DFT results

| Compound | Symmetry | System | Functional | Result |
|---|---|---|---|---|
| PbCdSeTe | R3m, No. 160 | - | AM05 | lowest optical-branch frequency at the BZ center (negative for an imaginary mode) 52.53 cm^-1 |
| Mg6S3SeTe2 | Pmm2, No. 25 | - | MACE-MPA-0 (machine-learned potential) | lowest optical-branch frequency at the BZ center (negative for an imaginary mode) 39.91 cm^-1 |
| Pb2MgSe2Te | P-3m1, No. 164 | +0.8% uniaxial strain parallel to [0001] | PET-MAD-S 1.6 (machine-learned potential) | lowest optical-branch frequency at the BZ center (negative for an imaginary mode) 45.75 cm^-1 |
| ordered In0.5Ga0.5S | P6_3mc, No. 186 | - | optB88-vdW | lowest optical-branch frequency at the BZ center (negative for an imaginary mode) -84.88 cm^-1 |
| ordered Sn0.5Ge0.5O2 | I4_1md, No. 109 | (001) in-plane biaxial strain of -1.5% | GGA-PBEsol | lowest optical-branch frequency at the BZ center (negative for an imaginary mode) 108.0 cm^-1 |
| Ga2Al2PAs3 | Amm2, No. 38 | - | GGA-PBEsol | lowest optical-branch frequency at the BZ center (negative for an imaginary mode) 58.43 cm^-1 |
| MgPbSSe | R3m, No. 160 | - | SevenNet-0 (machine-learned potential) | lowest optical-branch frequency at the BZ center (negative for an imaginary mode) 64.68 cm^-1 |
| LuSi2TaO8 | I-4m2 | - | GGA-PBEsol | lowest optical-branch frequency at the BZ center (negative for an imaginary mode) 121.5 cm^-1 |
| ordered Ge0.5Si0.5O2 | Cmmm, No. 65 | +1.5% (001) biaxial strain, out-of-plane dimension fixed | PET-OMat-S (machine-learned potential) | lowest optical-branch frequency at the BZ center (negative for an imaginary mode) 174.5 cm^-1 |
| Co5Pd2 | C2/m, No. 12 | - | EAM (force field) | lowest optical-branch frequency at the BZ center (negative for an imaginary mode) 94.32 cm^-1 |
| hcp scandium | - | - | SevenNet-0 (machine-learned potential) | lowest optical-branch frequency at the BZ center (negative for an imaginary mode) 84.20 cm^-1 |
| ordered Sc0.75Ga0.25N | R-3m, No. 166 | fixed Sc3InN4 cell | GGA-PBEsol | lowest optical-branch frequency at the BZ center (negative for an imaginary mode) 72.17 cm^-1; orientationally averaged electronic relative permittivity ε_r,∞ 10.39 |